Calculated properties

Within r2SCAN with HSE06 band edges, crystalline NbAlN2 deposited on a-ZrO2, with 4.5 interfacial O atoms per nm² (remark: a learned potential made the glass; doubtful) is found to have a hole injection barrier of 3.774 eV.
Within r2SCAN+rVV10, I-42d ZnSiAs2(101) on I-42d ZnGeP2(101), fit 2 is found to have a work of separation W_sep of 2.06 J/m^2, a shortest cross-interface distance d_min of 2.26 angstrom and an interface dipole energy of -0.10 eV.
the RhGa/F-terminated diamond(111) metal-semiconductor junction was studied in r2SCAN, where its specific interfacial energy equals -4.29 J/m^2.
Within r2SCAN with HSE06 band edges, the Rh2Si/AlN(000-1) metal-semiconductor junction (remark: this method failed its lab check) is found to have an electron injection barrier of 2.49 eV and a hole injection barrier of 3.11 eV.
Within r2SCAN+rVV10, PtSTe on HfSe2 is found to have an interface binding energy of 14.62 meV/Å^2, a van der Waals gap of 3.642 angstrom and an interface dipole energy of -0.17 eV.
P63mc InN(10-10) on I-42d SiO2(110) was studied in r2SCAN+rVV10, where its shortest film–substrate distance equals 1.70 angstrom.
the a-Dy0.9Ta0.1O0.97N0.42–GaN interface was studied in r2SCAN (remark: a learned potential made the glass), where its insulator mass density ρ equals 8.287 g cm⁻³ and its insulator's high-frequency relative permittivity ε_∞ equals 4.581.
cubic ScPt(110) on a cubic MgSe2(110) substrate was studied in r2SCAN+rVV10 with HSE06 band edges (remark: this method failed a lab check: a barrier's change between two metals on one substrate), where its electron injection barrier equals 0.61 eV and its hole injection barrier equals 2.05 eV.
Within r2SCAN+rVV10 with HSE06 band edges, the Al(111)–KBr(001) (rock salt type) interface is found to have an electron injection barrier of 2.33 eV.
Within r2SCAN+rVV10, cubic Cu3NbS4(100) with a tetragonal BaMoO4(001) overlayer is found to have a shortest film–substrate distance of 1.99 angstrom.
F-43m BeTe(110) on I-42d ZnGeAs2(110) was studied in r2SCAN+rVV10, where its work of separation W_sep equals 1.35 J/m^2, its shortest cross-interface distance d_min equals 2.20 angstrom and its interface dipole energy equals -0.17 eV.
Within r2SCAN, largely disordered Sr3Mo deposited on a-HfSiO4, with 7 interfacial O atoms per nm² (remark: a learned potential made the glass; this method failed its lab check) is found to have a gate electrode EWF of 3.557 eV.
Within r2SCAN with HSE06 band edges, the PdSi/AlN(0001) metal-semiconductor junction (remark: this method failed its lab check) is found to have an electron injection barrier of 2.96 eV and a hole injection barrier of 2.65 eV.
cubic CuI(110) deposited on tetragonal InGaAs2(100) [zincblende (110)], coincidence cell 3 was studied in r2SCAN+rVV10 (remark: this method missed its lab check), where its valence band step from InGaAs2 to CuI equals 0.91 eV and its conduction band step from InGaAs2 to CuI equals 2.21 eV.
Within r2SCAN+rVV10, perovskite YScO3(001) with a cubic Co2MnGa(110) overlayer is found to have a shortest film–substrate distance of 1.93 angstrom and an interface dipole potential of 1.51 eV.
In0.625Al0.375Sb/In0.5625Ga0.4375Sb on InSb(001) was studied in HSE06 + spin-orbit coupling (remark: a layer has next to no gap), where its conduction band step from In0.625Al0.375Sb to In0.5625Ga0.4375Sb equals -0.476 eV, its valence band step from In0.5625Ga0.4375Sb to In0.625Al0.375Sb equals -0.202 eV, its computed bandgap of In0.625Al0.375Sb equals 0.528 eV and its computed bandgap of In0.5625Ga0.4375Sb equals -0.149 eV.
rhombohedral BaTiO3(11-20) deposited on cubic InSb(110) was studied in r2SCAN+rVV10 with HSE06 band edges, where its valence band step from InSb to BaTiO3 equals -3.14 eV and its conduction band step from InSb to BaTiO3 equals 0.44 eV.
monoclinic SrAl4O7(001) with a cubic ThN(100) overlayer was studied in r2SCAN+rVV10, where its shortest film–substrate distance equals 2.27 angstrom.
Within r2SCAN+rVV10 with HSE06 band edges, tetragonal AgAlSe2(110) deposited on cubic AlAs(110) (remark: this method missed its lab check) is found to have a valence band step from AlAs to AgAlSe2 of -0.50 eV and a conduction band step from AlAs to AgAlSe2 of -0.17 eV.
the Na(110)–V-terminated V3Si(111) (A15 type) interface was studied in r2SCAN+rVV10, where its ideal work of separation equals 1.33 J/m^2, its adhesion work (no more than twice the surface energy of the metal) equals 0.53 J/m^2, its equilibrium contact angle equals 0 ° and its interlayer distance at the interface equals 2.40 angstrom.
P63mc MgTe(11-20) on Pbca ZnSb(100) was studied in r2SCAN+rVV10, where its ideal work of separation equals 0.53 J/m^2, its shortest film–substrate distance equals 2.77 angstrom and its interface dipole potential equals -0.11 eV.
Within r2SCAN+rVV10, tetragonal CuInSe2(110) with an AuCu3-type TmIn3(110) overlayer is found to have a shortest film–substrate distance of 2.68 angstrom and an interface dipole potential of -0.92 eV.
Within r2SCAN+rVV10 with dielectric-dependent hybrid r2SCAN band edges, tetragonal InGaP2(112) [zincblende (110)] deposited on cubic SiGe(110), coincidence cell 2 (remark: not checked against measurements) is found to have a valence band step from SiGe to InGaP2 of -0.71 eV and a conduction band step from SiGe to InGaP2 of 0.17 eV.
thortveitite-type Lu2Si2O7(110) deposited on hexagonal LaSeF(10-10) was studied in r2SCAN+rVV10 with HSE06 band edges, where its valence band step from LaSeF to Lu2Si2O7 equals -2.18 eV and its conduction band step from LaSeF to Lu2Si2O7 equals 2.10 eV.